{"formula": "La3Mg2Au3Al", "sg": "Amm2", "xc": "r2SCAN meta-GGA", "shear modulus [GPa]": 23.7, "elastic modulus (E) [GPa]": 63.5, "lateral contraction ratio ν": 0.34, "density [g/cm³]": 8.09, "B [GPa]": 65.9, "universal anisotropy index A^U": 0.78}
{"formula": "BaAgSb", "sg": "P-6m2", "xc": "r2SCAN+rVV10", "shear modulus [GPa]": 27.7, "elastic modulus (E) [GPa]": 69.3, "lateral contraction ratio ν": 0.25, "density [g/cm³]": 6.46, "B [GPa]": 44.5, "universal anisotropy index A^U": 0.38}
{"formula": "C18H26N2O20Yb2", "sg": "P-1, No. 2", "xc": "r2SCAN+rVV10", "shear modulus [GPa]": 8.3, "elastic modulus (E) [GPa]": 21.6, "lateral contraction ratio ν": 0.30, "density [g/cm³]": 2.39, "B [GPa]": 12.1, "universal anisotropy index A^U": 6.6}
{"formula": "LiB6C", "sg": "Amm2, No. 38", "xc": "r2SCAN meta-GGA", "shear modulus [GPa]": 194, "elastic modulus (E) [GPa]": 441, "lateral contraction ratio ν": 0.14, "density [g/cm³]": 2.34, "B [GPa]": 198, "universal anisotropy index A^U": 0.68}